Compound, Space group, System, Theory, Remark, Result
BiMg6SbN, F-43m, "+3% biaxial strain in the (001) plane, other dimensions held", PBEsol, -, "density of states within about 0.2 eV of the Fermi level 0.365 states/eV per atom; energy relative to the unstrained cell 11.31 meV/atom; mean in-plane stress, positive in tension 2.924 GPa"
ZrAl3-type InPd3, I4/mmm, "+1.5% uniaxial strain along [001], other dimensions held", PBEsol, "doubtful: the average over energy may be far from the value at the Fermi level itself, and can even change the other way", density of states within about 0.2 eV of the Fermi level 0.500 states/eV per atom
CoNb3, P4/mmm, -, PBEsol, -, density of states within about 0.2 eV of the Fermi level 0.850 states/eV per atom; mean Fermi velocity 3.927 10⁵ m/s; spin polarisation near the Fermi level 13.85 %; largest spin moment on one atom 0.955 μB
WTiS2Se2, P-3m1, -, vdW-DF-cx, -, density of states within about 0.2 eV of the Fermi level 0.310 states/eV per atom